Simulation summary

At the PET-OMAD-S (machine-learned potential) level, ordered Cs0.5K2.5As [#156] (remark: without LO-TO splitting) shows a highest zone-center phonon of 136 cm-1.